Task: estimate the HSE06 with spin-orbit coupling result for Li4NbSe2Cl3 (R3m).
Answer: calculated band gap 1.7 eV

Q: What does r2SCAN meta-GGA give for cobalt nickel silicide (Co3NiSi2) (P2_1/m)?
A: The calculated band gap is 0.0 eV.

Q: What does r2SCAN meta-GGA give for platinum silicide (Pt3Si) (Pnma)?
A: The calculated band gap is 0.0 eV.

Q: What does HSE06 hybrid DFT give for thallium calcium bromide (TlCaBr3) (Pnma)?
A: The calculated band gap is 3.9 eV.

Q: What does HSE06 hybrid DFT give for silver bismuth sulfide (AgBiS2) (R-3m)?
A: The calculated band gap is 1.1 eV.
In the lab, AgBiS2 (phase not stated) shows an optical gap of 0.9 eV (reflectivity).

Task: estimate the r2SCAN+U result for lithium cobalt ruthenium oxide (Li13Co6RuO20) (P2).
Answer: calculated band gap 0.0 eV

Q: What does HSE06 hybrid DFT give for CsAl(SO4)2 (P-3)?
A: The calculated band gap is 7.8 eV.

Task: estimate the HSE06 hybrid DFT result for Bi2Ti2O5Se2 (I4/mmm).
Answer: calculated band gap 1.7 eV

Q: What does HSE06 hybrid DFT give for BaAlBO4 (I-4)?
A: The calculated band gap is 6.4 eV.

Task: estimate the r2SCAN meta-GGA result for iron tungsten nitride (Fe3WN4) (Pm-3m).
Answer: calculated band gap 0.0 eV

Q: What does HSE06 hybrid DFT give for cobalt gallium sulfide (CoGaS3) (Cmc2_1)?
A: The calculated band gap is 1.4 eV.

Q: What does r2SCAN+U+rVV10 give for cesium indium chromium chloride (Cs2InCrCl6) (Fm-3m)?
A: The calculated band gap is 1.1 eV.

Task: estimate the r2SCAN+U result for magnesium iron molybdenum oxide (MgFeMo2O8) (C2/m).
Answer: calculated band gap 2.5 eV

Q: What does r2SCAN0 give for SrMgF4 (Cmc21)?
A: The calculated band gap is 10.5 eV.

Task: estimate the r2SCAN meta-GGA result for C15 ZrCo2 (Fd-3m).
Answer: calculated band gap 0.0 eV

Task: estimate the HSE06 hybrid DFT result for C10S4Cl4 (P-1).
Answer: calculated band gap 2.3 eV